| Crystal | Symmetry | Theory | Remark | Result | lab value |
|---|---|---|---|---|---|
| La3SiO2N3 | Fmm2, no. 42 | HSE | - | electronic dielectric constant 5.85; RI 2.42; optical anisotropy Δn 0.024; electronic zero-frequency reflectivity R(0) 0.172; electronic polarisability 19.0 Å³ per formula unit | - |
| Ca2AsI | R-3m, no. 166 | r2SCAN and r2SCAN+rVV10 | - | electronic dielectric constant 5.67; lattice contribution to the static dielectric constant 5.56; RI 2.38; optical anisotropy Δn 0.098; electronic zero-frequency reflectivity R(0) 0.167; electronic polarisability 17.7 Å³ per formula unit | - |
| AgZnCo2F8 | Cmmm | r2SCAN+U and HSE06 | - | electronic dielectric constant 3.09; lattice contribution to the static dielectric constant 3.92; RI 1.76; optical anisotropy Δn 0.157; electronic zero-frequency reflectivity R(0) 0.076; electronic polarisability 14.5 Å³ per formula unit | - |
| Ba3Co2RuO9 | Cm, no. 8 | HSE | - | electronic dielectric constant 5.53; RI 2.35; optical anisotropy Δn 0.339; electronic zero-frequency reflectivity R(0) 0.163; electronic polarisability 28.5 Å³ per formula unit | - |
| BaSrCu2Se2F2 | P4mm, no. 99 | HSE | - | electronic dielectric constant 5.02; RI 2.24; optical anisotropy Δn 0.337; electronic zero-frequency reflectivity R(0) 0.147; electronic polarisability 21.1 Å³ per formula unit | - |
| Rb3PS4 | Pnma, no. 62 | HSE | - | electronic dielectric constant 3.31; RI 1.82; optical anisotropy Δn 0.007; electronic zero-frequency reflectivity R(0) 0.084; electronic polarisability 24.1 Å³ per formula unit | - |
| Sr6CaHf(BO3)6 | R-3 | HSE | - | electronic dielectric constant 2.94; RI 1.71; optical anisotropy Δn 0.020; electronic zero-frequency reflectivity R(0) 0.069; electronic polarisability 38.1 Å³ per formula unit | - |
| WMo2Te2Se4 | P3m1 | HSE | - | electronic dielectric constant 12.6; RI 3.55; optical anisotropy Δn 1.569; electronic zero-frequency reflectivity R(0) 0.314; electronic polarisability 39.1 Å³ per formula unit | - |
| PdVO4 | I41md, no. 109 | HSE | - | electronic dielectric constant 9.82; RI 3.13; optical anisotropy Δn 0.294; electronic zero-frequency reflectivity R(0) 0.266; electronic polarisability 11.0 Å³ per formula unit | - |
| Ag2MoO2F4 | C2/m | r2SCAN and r2SCAN+rVV10 | has imaginary modes | electronic dielectric constant 4.39; RI 2.10; optical anisotropy Δn 0.605; electronic zero-frequency reflectivity R(0) 0.125; electronic polarisability 15.0 Å³ per formula unit; maximum polar-mode LO frequency ωLO 862 1/cm | - |
| AlTiNbO6 | P42nm | r²SCAN | has imaginary modes | electronic dielectric constant 5.57; RI 2.36; optical anisotropy Δn 0.168; electronic zero-frequency reflectivity R(0) 0.164; electronic polarisability 13.4 Å³ per formula unit; maximum polar-mode LO frequency ωLO 827 1/cm | - |
| AgMoO3F | P21/m, no. 11 | HSE | - | electronic dielectric constant 4.23; RI 2.06; optical anisotropy Δn 0.278; electronic zero-frequency reflectivity R(0) 0.120; electronic polarisability 10.5 Å³ per formula unit | - |
| K4Na2TeO6 | P21/c, no. 14 | HSE | - | electronic dielectric constant 2.75; RI 1.66; optical anisotropy Δn 0.019; electronic zero-frequency reflectivity R(0) 0.061; electronic polarisability 17.6 Å³ per formula unit | - |
| SrGa3Al9O19 | P63/mmc, no. 194 | r²SCAN | - | electronic dielectric constant 3.28; RI 1.81; optical anisotropy Δn 0.011; electronic zero-frequency reflectivity R(0) 0.083; electronic polarisability 31.2 Å³ per formula unit; maximum polar-mode LO frequency ωLO 867 1/cm | - |
| Ba2Zr7O16 | R-3, no. 148 | r²SCAN | - | electronic dielectric constant 4.60; lattice contribution to the static dielectric constant 17.6; RI 2.14; optical anisotropy Δn 0.060; electronic zero-frequency reflectivity R(0) 0.132; electronic polarisability 42.9 Å³ per formula unit | - |
| NaSrCrF6 | P21/c | HSE | - | electronic dielectric constant 2.12; RI 1.46; optical anisotropy Δn 0.019; electronic zero-frequency reflectivity R(0) 0.035; electronic polarisability 8.02 Å³ per formula unit | - |
| NaNdTiO4 | P4/nmm | HSE | - | electronic dielectric constant 3.91; RI 1.98; optical anisotropy Δn 0.066; electronic zero-frequency reflectivity R(0) 0.108; electronic polarisability 10.6 Å³ per formula unit | - |
| La2Si4CN6 | Pnma, no. 62 | r²SCAN | has imaginary modes | electronic dielectric constant 5.70; RI 2.39; optical anisotropy Δn 0.065; electronic zero-frequency reflectivity R(0) 0.168; electronic polarisability 23.5 Å³ per formula unit; maximum polar-mode LO frequency ωLO 1028 1/cm | - |
| CaGaTaO5 | C2/c, no. 15 | r²SCAN | - | electronic dielectric constant 3.89; lattice contribution to the static dielectric constant 26.5; RI 1.97; optical anisotropy Δn 0.048; electronic zero-frequency reflectivity R(0) 0.107; electronic polarisability 12.1 Å³ per formula unit | - |
| SnSe2 | I-42d, no. 122 | r2SCAN and r2SCAN+rVV10 | - | electronic dielectric constant 6.97; lattice contribution to the static dielectric constant 4.14; RI 2.64; optical anisotropy Δn 0.137; electronic zero-frequency reflectivity R(0) 0.203; electronic polarisability 14.5 Å³ per formula unit | SnSe2 (CdI2 type, P-3m1): size of the birefringence = 0.38 (single crystal, at 1000 nm); SnSe2 (P-3m1): electronic permittivity = 10.7 (in the basal plane, infrared reflectivity), refractive index = 3.26 (at 589 nm, middle principal value) |
| MgMnTe2 | P-4m2, no. 115 | r2SCAN+rVV10 and PBEsol+U | - | electronic dielectric constant 6.14; lattice contribution to the static dielectric constant 2.15; RI 2.48; optical anisotropy Δn 0.019; electronic zero-frequency reflectivity R(0) 0.181; electronic polarisability 19.4 Å³ per formula unit | - |
| Ti2O2F3 | Cc, no. 9 | HSE | - | electronic dielectric constant 3.92; RI 1.98; optical anisotropy Δn 0.144; electronic zero-frequency reflectivity R(0) 0.108; electronic polarisability 9.49 Å³ per formula unit | - |
| Na2BaPbO4 | I-42m | r²SCAN | - | electronic dielectric constant 3.72; lattice contribution to the static dielectric constant 9.67; RI 1.93; optical anisotropy Δn 0.001; electronic zero-frequency reflectivity R(0) 0.100; electronic polarisability 15.0 Å³ per formula unit | - |
| C6H12K2MnN8O16 | P-1, no. 2 | HSE | - | electronic dielectric constant 2.76; RI 1.66; optical anisotropy Δn 0.403; electronic zero-frequency reflectivity R(0) 0.062; electronic polarisability 40.7 Å³ per formula unit | - |